Simulation summary

According to r²SCAN, the (0001) face of CoTiO3 (cobalt(II) titanate) [#148] (13.8 Å film) has a density of states within about 0.2 eV of the Fermi energy of 0.340 states/eV per atom, a spin polarization P close to the Fermi level of -100 % and a maximum site-projected spin moment of 2.654 Bohr magnetons.